Computed values

thermal ALD of TaN on N-terminated ε-TaN(10-11) from TaI5, then H2, then NH3, doses: 10 Pa for 2 s then 100 Pa for 10 s then 100 Pa for 10 s, with 5 s purges; a mean-field microkinetic model on rev-vdW-DF2 (worse than guessing on published processes) (remark: this model missed its lab check; the model lacks some of a nitride's states, so a lack of growth may be false; no growth of TaN; that may be false, as this functional puts deposition too far uphill; the amount may depend on the film's assumed reach); net areal density of N atoms added per cycle at 300 °C 0.19 atoms/nm²; net areal density of Ta atoms added per cycle at 300 °C 0.12 atoms/nm²
thermal ALD of TiN on N/Ti-terminated TiN(100) from Ti(N(CH3)2)2Cl2, then N2H4, doses: 10 Pa for 2 s then 100 Pa for 10 s, with 5 s purges; a mean-field microkinetic model on optB88-vdW//rev-vdW-DF2 (worse than guessing on published processes) (remark: this model missed its lab check; the model lacks some of a nitride's states, so a lack of growth may be false; growth from the precursor alone may be false; the model has no sink for the precursor's carbon, so any that stays limits growth; no growth of TiN; that may be false, as this functional puts deposition too far uphill); net areal density of N atoms added per cycle at 400 °C 0.065 atoms/nm²; net areal density of Ti atoms added per cycle at 400 °C 0.065 atoms/nm²